HSE06 run on WCuCsSe4 (P4/n, No. 85) finished: calculated minimum direct energy gap = 2.13 eV
HSE06 run on rock salt MnO finished: calculated minimum direct energy gap = 3.61 eV, volumetric mass density = 5.43 g/cc [lab value: density = 5.36 g/cm³ (manganosite, specific gravity of mineral)]
r2SCAN+rVV10 run on BeHPO4·5H2O (P1) finished: calculated minimum direct energy gap = 5.34 eV
PBE run on LuAlB2O6 (R-3, No. 148) finished: calculated minimum direct energy gap = 5.82 eV
HSE06 run on Bi3GaCs6 (P21/m, No. 11) finished: calculated minimum direct energy gap = 0.82 eV
HSE06 run on InTlK2I4 (Fmmm, No. 69) finished: calculated minimum direct energy gap = 3.30 eV
HSE06 run on Li3PS4 (P-43m, No. 215) finished: calculated minimum direct energy gap = 4.33 eV, volumetric mass density = 1.39 g/cc, decomposition energy ΔE_d (compound minus competing phases) = -49 meV atom⁻¹
PBE run on Co2HgS4 (Fd-3m, No. 227) finished: calculated minimum direct energy gap = 0.46 eV
PBE0 run on Rb2BaC2O6 (R-3m, No. 166) finished: calculated minimum direct energy gap = 6.07 eV, volumetric mass density = 3.68 g/cc, decomposition energy ΔE_d (compound minus competing phases) = 20 meV atom⁻¹
HSE06 run on CdTlF3 (I4/mcm, No. 140) finished: calculated minimum direct energy gap = 4.86 eV
HSE06 run on Cu2Si2O5 (P-1, No. 2) finished: calculated minimum direct energy gap = 3.81 eV
HSE06 run on NbTe2Br6 (P-1, No. 2) finished: calculated minimum direct energy gap = 1.10 eV
HSE06 run on ReLa2O5 (I4/m, No. 87) finished: calculated minimum direct energy gap = 2.15 eV
r2SCAN run on Han purple (CuBaSi2O6) (I4/mmm, No. 139) finished: calculated minimum direct energy gap = 2.00 eV
r2SCAN run on CuPN2 (P-4m2, No. 115) finished: calculated minimum direct energy gap = 2.27 eV
r2SCAN run on Gd2HfO5 (Cmcm) finished: calculated minimum direct energy gap = 4.45 eV